* cubic Nb-Co-Ni-Al compound NbCoNiAl [F-43m, cubic], neutral Al-on-Ni antisite defect (AlNi), calculated in a cell of 32 atoms: r2SCAN (remark: doubtful) density of states within about 0.4 eV of the Fermi energy 0.607 states/eV per atom, spin polarization near E<sub>F</sub> -27.64 %, net spin magnetic moment per cell 10.99 μ_B, max. atomic spin moment m<sub>s</sub> 1.446 μ_B
* ZrTeS<sub>4</sub>, Sb atom occupying a S lattice site (SbS) (next to 2 Te and 1 Zr) in a sheet, 1 in every 48 substituted: HSE06 (remark: doubtful: the cells may differ in a second way, such as a distortion that only some of them made, so their differences needn't come from the stated change) CBM depth below vacuum 5.85 eV
* Zr6IrSb2 [P-62m], As substituting for Sb, 25% As: TPSS density of states within about 0.4 eV of the Fermi energy 0.806 states/eV per atom
* trigonal Nb<sub>2</sub>Sn<sub>2</sub>S<sub>7</sub>Se [P3m1, trigonal], neutral missing Nb atom (VNb) (next to 3 S and 3 Se), vs. pure elements, 36 atoms/cell: rVV10 formation energy 3.66 eV
* zinc-blende GaAs [F-43m, cubic]: DSH calculated maximum gap around the Fermi energy 1.689 eV, calculated HOMO-LUMO gap 1.689 eV; vs expt.: band gap = 1.43 eV (sphalerite, at Γ)
* orthorhombic Ca-Ni-Cu-Ag compound CaNi<sub>3</sub>CuAg [Amm2, orthorhombic]: PET-OMat-S (machine-learned potential) mean atomic volume 15.3 A^3/atom
* tetragonal Y-Sc-Ag compound Y<sub>3</sub>ScAg<sub>2</sub> [P4/mmm, tetragonal]: PBEsol mean atomic volume 24.5 A^3/atom
* HfSTe [P-3m1], I substituting for Te, 1 in 8: HSE06+D3(BJ) ΔE<sub>sub</sub> -0.38 eV